PBEsol+D3(BJ) run on rhombohedral AlGaSnI6 (space group R3) finished: hole conductivity effective mass (directional harmonic mean) = 1.292 m_0, arithmetic mean of the Voigt and Reuss shear moduli = 9.35 GPa, polycrystalline Young's modulus (Hill) = 24.50 GPa, second-order elastic constant C11 = 40.07 GPa, second-order elastic constant C12 = 13.48 GPa, second-order elastic constant C13 = 14.19 GPa